Computed values

With rev-vdW-DF2, we obtain for PbSn5O6 (P4mm) (+1.5% (001) biaxial strain) a V/N of 18.7 Å³/atom.